DFT results

## uncovered, distorted (100) face of TaN in its cubic phase, surface Ta atom (bonded to 5 N, and to 2 C of the adsorbate; 0.6 Å below the adsorbate-free surface's top heavy atom) beside intact adsorbed thiophene, at a coverage of 0.65/nm²
RPBE ΔSCF on r²SCAN+rVV10 geometries results
remark: its lab check passed, but had no case like this; the thin slab distorts; the surface is metastable, as it has a lower form; the slab is probably too thin, so it may be 0.4 eV off
core-level Ta 4f7/2 binding-energy shift (relative to the substrate's own line): -0.12 eV